Crystal	Symmetry	Theory	Mass density [g/cm3]	Mean nearest-neighbor separation [angstrom]	a-axis lattice constant [angstrom]	Length of lattice vector c [angstrom]	Mean bond length between the Rh site and its 8 nearest neighbours [angstrom]
Rh2CoNiAl4	No. 123	r2SCAN	7.231	2.505	4.149	5.755	2.566